DFT results

Formula; Space group; Case; Method; Remark; Result
C4H3OsO4P; Cc; on the lattice of C4H3FeO4P; DFT-PBEsol; doubtful; orientationally averaged effective hole mass (harmonic average) 4.805 m_e
calcium tungsten oxide (CaWO4); I41/a, tetragonal; -; SCAN; doubtful; orientationally averaged effective hole mass (harmonic average) 2.141 m_e
C10H6Cl2N2S2; P-1, triclinic; under 1 GPa pressure; r2SCAN+rVV10; -; orientationally averaged effective hole mass (harmonic average) 4.537 m_e
InNaSe2; I-42d, tetragonal; -; DFT-PBEsol; -; orientationally averaged effective hole mass (harmonic average) 0.470 m_e
In2S3; R-3c; +1.5% uniaxial strain along [0001], other dimensions held; DFT (r2SCAN); -; "orientationally averaged effective hole mass (harmonic average) 0.708 m_e; energy difference ΔE with respect to the unstrained lattice 1.841 meV/atom; stress along the uniaxial loading direction (positive for tension) 1.802 GPa"
rubidium lithium molybdate (RbLiMoO4); P31c, trigonal; -; hybrid DFT (HSE06); doubtful; orientationally averaged effective hole mass (harmonic average) 3.781 m_e
Zr2GeSiO8; I-4, tetragonal; -; DFT-PBEsol; doubtful; orientationally averaged effective hole mass (harmonic average) 1.490 m_e
C4H12Br4FeP; F-43m, cubic; under 1 GPa pressure; HISS; -; "orientationally averaged effective hole mass (harmonic average) 0.925 m_e; largest local magnetic moment (spin contribution) 4.060 μ_B"